Simulation summary

With DFT-PBEsol, we obtain for PtSnZr2 (Amm2) (1/1 superlattice) a mean Pt–neighbor distance (9 nearest neighbors) of 2.893 angstrom.
With SOGGA, we obtain for TiMnCo4Sn2 (P4/nmm) (2 + 2 superlattice) a cell volume per atom of 13.1 Å³ per atom.
With DFT-r2SCAN, we obtain for CoNbRu (P63/mmc) a cell volume per atom of 13.6 Å³ per atom.
Calculations on Zr3Ti3CN2 (P31m) (1 + 1 superlattice) with PBEsol+DMFT yield a largest persistent d-electron local moment in the paramagnet of 0.156 μ_B, a highest instantaneous on-site magnetic moment of the d electrons of 1.543 μ_B and an effective mass enhancement of 1.100.